First-principles data

YMgPd4Ga2 [P4/mmm] | DFT (r2SCAN) | electron occupation of the 4p subshell per gallium atom: 2.4 | gallium 4p band centre (filled states only, Fermi level at zero): -3.11 eV
Ba4(HF2)(PF6)3F4 [P-1] | DFT (r2SCAN) | hole eff. mass (a direction): 1.4 m0
Sr3CrV2O9 [P-3m1] | r2SCAN+U | magnetic moment: 0.1 μ_B/atom
AgSiP [R3m] | DFT (r2SCAN) | B/G: 2.27 | speed of longitudinal sound waves: 5.12 km/s | transverse sound velocity: 2.70 km/s | average acoustic velocity: 3.02 km/s | ΘD: 328 K | minimum lattice thermal conductivity κ_min: 0.78 W m-1 K-1
Ti3IrAl2N [Fd-3m] | DFT (r2SCAN) | atomization energy per atom with SOC: 5.81 eV/atom
Rb2BaNpO5 [Immm] | DFT (r2SCAN) | Np–O nearest-neighbor distance: 2.02 Å | Rb–O nearest-neighbor distance: 2.83 Å | Ba–O nearest-neighbor distance: 3.00 Å
Eu2Si [Pnma] | DFT (r2SCAN) | elastic shear modulus: 16.1 GPa | modulus of elasticity: 41.6 GPa | Poisson ratio: 0.29 | mass density: 6.29 g cm⁻³ | bulk modulus of elasticity: 30.3 GPa | universal anisotropy factor AU: 2.3
Mg2Rh3Ge [P-3m1] | DFT (r2SCAN) (remark: metallic, and in good metals electrons carry most of the heat) | B/G: 1.88 | speed of longitudinal sound waves: 5.77 km/s | transverse sound velocity: 3.22 km/s | average acoustic velocity: 3.58 km/s | ΘD: 442 K | minimum lattice thermal conductivity κ_min: 1.2 W m-1 K-1
SrCaTeSe [R3m] | r2SCAN+rVV10 shifted to the HSE06 gap | refractive index in the long-wavelength limit: 2.31 | electronic dielectric constant: 5.33 | real part of the complex refractive index at 589 nm: 2.45 | zero-frequency electronic birefringence Δn(0): 0.006 | birefringence value (Δn) at λ = 589 nm: 0.003 | direct absorption onset at α = 1 μm⁻¹: 3.26 eV
AgRhSe2 [C2/m] | hybrid DFT (HSE06) | computed band gap: 0.7 eV
BaLaNiNbO6 [P1] | r2SCAN+U | elastic constant C45: -0.3 GPa | elastic constant C46: -1.8 GPa | elastic constant C56: 1.2 GPa
Li9Mg3(PO4)4F3 [P63] | DFT (r2SCAN) | P–O nearest-neighbor distance: 1.53 Å | Li–F nearest-neighbor distance: 1.88 Å | Li–O nearest-neighbor distance: 1.93 Å | Mg–O nearest-neighbor distance: 2.02 Å